First-principles data

[at 800 nm, r2SCAN carried to HSE06's gap by Miller's rule] trigonal H3 N1 O3 Sb2 [#157], wavelength: 800: largest phase-matched effective d at 800 nm = 0.85 pm/V, phase-matched d²/n³ at 800 nm = 0.10 pm²/V², powder-averaged d at 800 nm = 1.93 pm/V, largest d for like polarisations at 800 nm = 3.88 pm/V
[r²SCAN] rhombohedral P3 Sn1 [#166]: width of the hyperbolic range of photon energy = 0.29 eV, chroma C* = 5, lightness L* = 70, redness a* = 1, yellowness b* = -5, least plasma energy over polarisations = 3.21 eV